Computed values

With PET-OMat-S+D3(BJ) (machine-learned potential), we obtain for trigonal MgZn₅O₆ (space group P3m1, #156) (-1.5% uniaxial deformation along [11̄00]) a V/N of 12 Å3/atom.